{"formula": "4H-SiC", "sg": "No. 186", "case": "Si(C)–C(i) center, 4H polytype, charge +1, spin 1/2, on the quasi-cubic site of C, about Cs symmetry, nucleus: Si with 1 C at 1.90 Å and 4 Si at 2.18 to 2.33 Å, part of the defect, 1.9 Å from the atom with the most spin", "xc": "HSE06 hybrid DFT", "remark": "this charge is never the stable one; the isotropic part lacks core polarization", "isotropic ²⁹Si hyperfine coupling a [MHz]": 24.5, "axial ²⁹Si hyperfine coupling b (A∥ = a + 2b) [MHz]": -2.60}
{"formula": "Mg at the [1-100](11-22) STGB in hcp Ru (tilt axis [1-100], boundary plane (11-22))", "case": "solute concentration at the boundary of 1 atom/0.95 nm²", "xc": "r2SCAN meta-GGA", "remark": "not checked against measurements; the host has moments that may be an artifact", "free-surface segregation energy from a substitutional site in bulk Ru (negative if bound) (solute at its most stable site on either fracture surface) [eV]": -2.12}
{"formula": "the gas-phase ligand exchange Rh(CH2CHCH2)3 + GeH4 → RhH(CH2CHCH2)2 + GeH3CH2CHCH2", "xc": "ωB97M-V//ωB97X-D3(BJ)", "Eckart tunneling factor at the highest transition state (100 °C)": 1, "Eckart tunneling factor at the highest transition state (200 °C)": 1, "Eckart tunneling factor at the highest transition state (300 °C)": 1, "Eckart tunneling factor at the highest transition state (400 °C)": 1}
{"formula": "C", "sg": "No. 227", "case": "Ge(C)–O(C) center, charge -1, spin 1/2, about C1 symmetry, nucleus: C with 3 C at 1.48 to 1.49 Å, with the most spin", "xc": "HSE06 hybrid DFT", "isotropic ¹³C hyperfine coupling a [MHz]": 161, "axial ¹³C hyperfine coupling b (A∥ = a + 2b) [MHz]": 73.3, "net spin on the atom (in its Voronoi cell) [electrons]": 0.617, "net s spin on the atom (in its PAW sphere) [electrons]": 0.035, "net p spin on the atom (in its PAW sphere) [electrons]": 0.398}
{"formula": "Br* on Al-terminated Al3Ta(110) with C preadsorbed at a coverage of 9.3 nm⁻²", "case": "lateral cell area: 1.4 nm²", "xc": "RPBE//rev-vdW-DF2", "remark": "the same calculation in rev-vdW-DF2 missed its lab check on clean surfaces; the surface itself rearranges; the layer has a lower arrangement that the search missed; the search may have missed a lower arrangement of the layer; may include a further rebuilding of the surface", "adsorption energy (negative if bound) [eV]": -3.81}
{"formula": "rutile TiO2", "sg": "No. 136", "case": "point defect Os(Ti), charge +1, spin 3/2, about D2h symmetry, nucleus: Ti with 6 O at 1.89 to 2.01 Å, 3.02 Å from the atom with the most spin, mean of 2 alike", "xc": "PBEsol on HSE06 geometries", "remark": "not checked against measurements", "quadrupole coupling eQVzz/h of ⁴⁷Ti [MHz]": -12.8}
{"formula": "protonolysis reaction TaI5(g) + CH3CH2OH(g) → Ta(CH3CH2O)I4(g) + HI(g)", "xc": "PBE0-D3(BJ)//ωB97X-D3(BJ)", "remark": "the same calculation in ωB97M-V missed its lab check on activation energies", "activation enthalpy at 298 K (from separated reactants, singlet path) [kJ/mol]": -10.6}
{"formula": "In-Zn-O in the amorphous phase (In:Zn at. ratio 2:1)", "case": "O atom (of a hydroxyl; neighbours In at 2.21 Å (which has 5 O), In at 2.25 Å (6 O), In at 2.45 Å (6 O); H at 0.975 Å; 0.98 Å from the defect) at interstitial H (charge +1; as a hydroxyl; nearest metals In at 2.6 Å, In at 2.6 Å, In at 2.6 Å, In at 2.7 Å and Zn at 2.8 Å), 1 eV line broadening, absolute energy scale set by the measured peak of ZnO", "xc": "r²SCAN with a full core hole", "remark": "not checked against measurements; a learned potential made the glass; includes a lasting rearrangement of the glass", "peak cross-section of the O K-edge absorption (1st of 3 peaks) [Mb]": 1.54, "peak cross-section of the O K-edge absorption (2nd of 3 peaks) [Mb]": 0.78, "peak cross-section of the O K-edge absorption (3rd of 3 peaks) [Mb]": 0.46}